DFT results

Crystal, Symmetry, System, Functional, Remark, Result
ordered GaSe0.25S0.75, "P-6m2, hexagonal", -, r²SCAN+D3(BJ), -, lattice parameter a 3.624 angstrom; lattice parameter c 31.37 angstrom
BaMg2O3, "Immm, orthorhombic", "substitutional Br impurity at the O site (6-fold site), dopant: Br, 16.7%", r²SCAN, -, lattice parameter a 3.639 angstrom; b lattice parameter 4.453 angstrom; lattice parameter c 11.43 angstrom; avg. dopant–NN distance (2 neighbors) 2.559 angstrom; per-atom volume change ΔV/V_0 16.70 %
CsAuClF2, "C2/m, monoclinic", -, r²SCAN, -, lattice parameter a 10.06 angstrom; b lattice parameter 6.579 angstrom; lattice parameter c 9.008 angstrom; crystal density 4.902 g/cc; average distance from each atom to its closest neighbor 2.269 angstrom; angle β between the conventional lattice vectors a and c 113.6 degrees
NaCl-type SnSe, -, "substitutional Br impurity at the Se site, 1/16 substitution", r²SCAN, "doubtful: the cells may differ in a second way, such as a distortion that only some of them made, so their differences needn't come from the stated change", lattice parameter a 6.125 angstrom; avg. dopant–NN distance (6 neighbors) 3.216 angstrom; per-atom volume change ΔV/V_0 5.111 %
Ag2CdSnS2Se2, "C2, monoclinic", -, r²SCAN, -, lattice parameter a 13.49 angstrom; b lattice parameter 5.854 angstrom; lattice parameter c 5.875 angstrom
CaCu6Al6, "C2/m, monoclinic", -, r²SCAN, -, lattice parameter a 10.04 angstrom; b lattice parameter 8.570 angstrom; lattice parameter c 4.997 angstrom
Ga2Al4AsSb5, "Pmm2, orthorhombic", "substitutional Ge impurity at the Ga site, 1/8 substitution", r²SCAN, -, lattice parameter a 4.304 angstrom; b lattice parameter 12.99 angstrom; lattice parameter c 6.072 angstrom; avg. dopant–NN distance (4 neighbors) 2.674 angstrom; per-atom volume change ΔV/V_0 0.590 %
Pd6Cu2Ge, "P-62m, hexagonal", -, r²SCAN, -, lattice parameter a 7.249 angstrom; lattice parameter c 2.810 angstrom; crystal density 10.89 g/cc; average distance from each atom to its closest neighbor 2.579 angstrom; minimum interatomic distance 2.494 angstrom
Nb5Si3, "Fmmm, orthorhombic", "substitutional Pb impurity at the Nb site (4-fold site), 1/20 substitution", r²SCAN, -, lattice parameter a 9.352 angstrom; b lattice parameter 9.356 angstrom; lattice parameter c 11.90 angstrom; avg. dopant–NN distance (4 neighbors) 2.677 angstrom; per-atom volume change ΔV/V_0 1.032 %
Hf3Te2, "I4/mmm, tetragonal", "substitutional Rh impurity at the Hf site (10-fold site), 1/15 substitution", rVV10, -, lattice parameter a 3.676 angstrom; lattice parameter c 18.73 angstrom; avg. dopant–NN distance (10 neighbors) 3.043 angstrom; per-atom volume change ΔV/V_0 -1.223 %
Mg2Rh2Al, "P4/mbm, tetragonal", -, r²SCAN, -, lattice parameter a 6.299 angstrom; lattice parameter c 4.126 angstrom
YZn2Al2, I4/mmm, -, r²SCAN, -, lattice parameter a 4.077 angstrom; lattice parameter c 10.92 angstrom
SnSiO3, "R-3, rhombohedral", -, r²SCAN, -, lattice parameter a 4.698 angstrom; lattice parameter c 22.34 angstrom
Na4Ag2PSb, Amm2, "S substituting for Sb, 1 in 4", r²SCAN, -, lattice parameter a 5.666 angstrom; b lattice parameter 8.847 angstrom; lattice parameter c 7.426 angstrom; avg. dopant–NN distance (2 neighbors) 2.517 angstrom; per-atom volume change ΔV/V_0 -2.648 %
Ca2Ir3PdGe4, P-4m2, -, r²SCAN, -, lattice parameter a 4.205 angstrom; lattice parameter c 10.25 angstrom
AgSnAsTe3, "P21/m, monoclinic", -, r²SCAN, -, lattice parameter a 8.820 angstrom; b lattice parameter 4.170 angstrom; lattice parameter c 9.820 angstrom
CsRbZn2P2, "P-3m1, trigonal", -, r²SCAN, -, lattice parameter a 4.089 angstrom; lattice parameter c 11.27 angstrom
Ga6Al2N7P, "P3m1, trigonal", "substitutional As impurity at the N site (site 3 of 7), dopant: As, 3.57%", r²SCAN, -, lattice parameter a 3.265 angstrom; lattice parameter c 21.52 angstrom; avg. dopant–NN distance (4 neighbors) 2.245 angstrom; per-atom volume change ΔV/V_0 2.715 %
β-Ge3N4, P63/m, "Mn substituting for Ge, 1 in 18", HSE, -, lattice parameter a 8.032 angstrom; lattice parameter c 3.076 angstrom; avg. dopant–NN distance (4 neighbors) 1.847 angstrom; per-atom volume change ΔV/V_0 0.134 %
ordered Zr0.5Ti0.5Fe, "P4/mmm, tetragonal", -, r²SCAN, -, lattice parameter a 3.048 angstrom; lattice parameter c 6.118 angstrom; crystal density 7.325 g/cc; average distance from each atom to its closest neighbor 2.615 angstrom; minimum interatomic distance 2.586 angstrom
Cr2Hf2WC5, "R-3m, rhombohedral", -, r²SCAN, -, lattice parameter a 3.147 angstrom; lattice parameter c 37.35 angstrom
M-YTaO4, C2/c, "Te substituting for Ta, 1 in 4", r²SCAN, -, lattice parameter a 7.009 angstrom; b lattice parameter 11.00 angstrom; lattice parameter c 5.096 angstrom; avg. dopant–NN distance (4 neighbors) 1.957 angstrom; per-atom volume change ΔV/V_0 1.431 %
V3Fe2, "P4/mmm, tetragonal", -, GGA-PBEsol, -, lattice parameter a 2.866 angstrom; lattice parameter c 14.21 angstrom; crystal density 7.528 g/cc; average distance from each atom to its closest neighbor 2.469 angstrom; minimum interatomic distance 2.452 angstrom
Al8PAs3Sb4, "Pm, monoclinic", "substitutional Sn impurity at the Al site (site 7 of 8), 1/16 substitution", r²SCAN, -, lattice parameter a 7.323 angstrom; b lattice parameter 4.160 angstrom; lattice parameter c 13.65 angstrom; avg. dopant–NN distance (4 neighbors) 2.762 angstrom; per-atom volume change ΔV/V_0 1.318 %
TiClI2, "Cmcm, orthorhombic", -, r²SCAN+D3(BJ), -, lattice parameter a 12.77 angstrom; b lattice parameter 6.497 angstrom; lattice parameter c 6.399 angstrom
La3Ag3Zn8, "C2/m, monoclinic", -, GGA-PBEsol, -, lattice parameter a 9.972 angstrom; b lattice parameter 13.44 angstrom; lattice parameter c 4.489 angstrom
Pb2CN2Cl2, C2/m, -, r²SCAN, -, lattice parameter a 9.717 angstrom; b lattice parameter 4.148 angstrom; lattice parameter c 7.531 angstrom; crystal density 5.804 g/cc; average distance from each atom to its closest neighbor 2.094 angstrom; angle β between the conventional lattice vectors a and c 97.98 degrees
trirutile ZnTa2O6, -, "substitutional Pb impurity at the Ta site, 1/8 substitution", r²SCAN, -, lattice parameter a 4.758 angstrom; lattice parameter c 9.287 angstrom; avg. dopant–NN distance (6 neighbors) 2.146 angstrom; per-atom volume change ΔV/V_0 1.863 %
In3GaTe2Se2, "P3m1, trigonal", -, rVV10, -, lattice parameter a 4.209 angstrom; lattice parameter c 33.80 angstrom
ordered In0.6Al0.4P, "Cm, monoclinic", -, HSE, -, lattice parameter a 13.42 angstrom; b lattice parameter 4.045 angstrom; lattice parameter c 9.913 angstrom; crystal density 3.921 g/cc; average distance from each atom to its closest neighbor 2.421 angstrom; angle β between the conventional lattice vectors a and c 119.5 degrees
Rh5Co7, "P3m1, trigonal", "substitutional Ir impurity at the Co site (site 1 of 7), dopant: Ir, 4.76%", r²SCAN, -, lattice parameter a 2.622 angstrom; lattice parameter c 24.95 angstrom; avg. dopant–NN distance (12 neighbors) 2.633 angstrom; per-atom volume change ΔV/V_0 0.700 %
Mg2ZnTe3, "Cc, monoclinic", -, HSE, -, lattice parameter a 7.785 angstrom; b lattice parameter 13.51 angstrom; lattice parameter c 7.768 angstrom; crystal density 4.278 g/cc; average distance from each atom to its closest neighbor 2.711 angstrom; angle β between the conventional lattice vectors a and c 109.3 degrees